When the gas-phase oxidative addition Ir(EtCp) + Si2H6 → Ir(EtCp)(SiH3)2 is calculated with ωB97X-D3(BJ), the reaction entropy at 298 K and 1 bar is -182.1 J/(mol K) and the zero-point contribution to the reaction enthalpy is 8.9 kJ/mol.

We ran r2SCAN on interstitial tin diffusion in m-zirconium oxide (path: the lowest for long-range travel along one line, charge 0) (remark: a rival form or path lies close; not checked against measurements) and found that its lowest principal value of the saddle's elastic dipole less the ground state's orientation average (positive if it expands the crystal) is 3.7 eV, its middle principal value of the saddle's elastic dipole less the ground state's orientation average (positive if it expands the crystal) is 11.5 eV and its highest principal value of the saddle's elastic dipole less the ground state's orientation average (positive if it expands the crystal) is 21.3 eV.

When SiH3F adsorbed on Si-terminated Mo5Si3(110) is calculated with optB88-vdW//rev-vdW-DF2 (remark: the same calculation in rev-vdW-DF2 missed its lab check), the adsorption energy (negative if bound) is -1.13 eV and the formation energy (against HF(g), SiH4(g) and H2(g)) is -2.29 eV.

When the MoOCl<sub>3</sub>* + B* → MoOCl<sub>2</sub>* + BCl* step on the (110) surface of Mo is calculated with r2SCAN+rVV10//rev-vdW-DF2 (remark: the same calculation in rev-vdW-DF2 missed its lab check; only an estimate, as no saddle converged), the activation barrier from the separately adsorbed reactants is 1.31 eV.

We ran HISS on V_O near the interface of SiO<sub>2</sub> on Si<sub>0.5</sub>Ge<sub>0.5</sub>(001), Si<sub>0.5</sub>Ge<sub>0.5</sub> lattice-matched in plane to Si (d = 2.7 Å from interface 1 into a-SiO<sub>2</sub>, local coordination 2 × Si) (remark: one site in one model; one charge is only metastable; the same calculation in HSE06 missed its lab check) and found that its transition level above valence band of Si0.5Ge0.5 (+1/0) is -3.19 eV.

When an isolated pair of neutral Sc and Os atoms (lowest electronic state found, relative to the separate atoms) is calculated with scalar-relativistic LDA (remark: not checked against measurements; lacks spin-orbit coupling, which matters here), the interaction energy (1 Å apart) is 126.1 eV, the interaction energy (1.1 Å apart) is 73.52 eV, the interaction energy (1.2 Å apart) is 41.28 eV, the interaction energy (1.3 Å apart) is 21.24 eV, the interaction energy (1.4 Å apart) is 8.956 eV and the interaction energy (1.5 Å apart) is 1.671 eV.

We ran r2SCAN on near-interface oxygen vacancy in a-Al<sub>2</sub>O<sub>3</sub>/a-SiO<sub>2</sub> (d = 5.2 Å from interface 1 into a-Al<sub>2</sub>O<sub>3</sub>, local coordination 4 × Al) (remark: one site in one model; a metastable level in HSE06; the glass itself may hold the carrier; not converged with the cell's size; the same calculation in HSE06 missed its lab check) and found that its transition level above valence band of amorphous Al2O3 (-1/-2) is 4.04 eV.

When tantalum on the gallium site (Ta<sub>Ga</sub>) in β-gallia (octahedral Ga site, +2 charge state, free-carrier scattering neglected, directionally averaged) is calculated with r2SCAN + T-matrix and Boltzmann transport (remark: this method missed its lab check on dopants that give free carriers; the defect's scattering is probably a little low), the threshold defect concentration (lowering the lattice thermal conductivity at 300 K by 10%) is 2.3e+19 cm⁻³ and the threshold defect concentration (lowering the lattice thermal conductivity at 300 K by 50%) is 4.4e+20 cm⁻³.

When WSi<sub>2</sub> (tungsten silicide) (I4/mmm) is calculated with PBEsol + defect scattering theory (remark: not checked against measurements; this defect holds the excess only above a site fraction of about 2e-05 at 400 °C; only the initial slope, as a whole at.% may add far less; may not be converged with the cell's size; spin-orbit coupling would change it), the residual resistivity per at.% of excess W (dilute limit, with W on Si's site as the compensating defect) is 55.6 μΩ cm.

We ran HSE06 on r2SCAN geometries on a Ga atom (with a share of the trapped electrons; neighbours O at 1.92, 1.93 and 1.94 Å; nearest metal Zn at 2.46 Å; 1.74 Å from the defect) at an O vacancy (charge 0; the missing O was bonded to 1 In, 1 Ga and 1 Zn; nearest metals Zn at 1.5 Å, Ga at 1.7 Å, In at 2.7 Å, Zn at 3.2 Å and Zn at 3.4 Å) in amorphous mixed oxide of indium, gallium and zinc in the atomic proportions 5:1:6 (remark: such values missed their lab check; a learned potential made the glass; it may ionize in a larger cell) and found that its quadrupole coupling C_Q of ⁷¹Ga is -17.3 MHz and its field-gradient asymmetry η is 0.75.

We ran rev-vdW-DF2 on adsorbed Ru(CH<sub>2</sub>CHCH<sub>2</sub>)(CH<sub>2</sub>CHCH) on Ru(0001) (remark: this method missed its lab check) and found that its formation energy (against Ru(s), CH4(g) and H2(g)) is 4.83 eV.

We ran PBEsol + Boltzmann transport with a constant mean free path on Ca<sub>2</sub>AgSi<sub>3</sub> (Fmmm) (structure optimized with r2SCAN, axes chosen so that c > b > a) (remark: the same calculation in r2SCAN missed its lab check; the mean Hall coefficient's sign depends on the scattering that is assumed; so anisotropic that a polycrystal's value can lie far from the mean) and found that its ordinary weak-field Hall coefficient at 295 K (negative if electron-like) (field along a) is -1.44 ×10⁻¹⁰ m³/C, its ordinary weak-field Hall coefficient at 295 K (negative if electron-like) (field along b) is -18.9 ×10⁻¹⁰ m³/C, its ordinary weak-field Hall coefficient at 295 K (negative if electron-like) (field along c) is 7.55 ×10⁻¹⁰ m³/C and its ordinary weak-field Hall coefficient at 295 K (negative if electron-like) (averaged over directions) is -4.27 ×10⁻¹⁰ m³/C.